DFT results

formula & system & functional & remark & NQCC C_Q for Ga-71 [MHz] & asymmetry ηQ of the quadrupole coupling tensor \\
\hline
am-InGaZnO4 & Ga atom (bonded to 4 O; 3.30 Å from the defect) at an O vacancy holding two H (charge +2; as one H on metal and a hydroxyl; the missing O was bonded to 1 In, 1 Ga and 1 Zn; nearest metals Zn at 1.9 Å, Ga at 2.0 Å, In at 2.5 Å, Ga at 2.7 Å and Ga at 3.1 Å) & r²SCAN & such values missed their lab check; a learned potential made the glass & 13.5 & 0.76 \\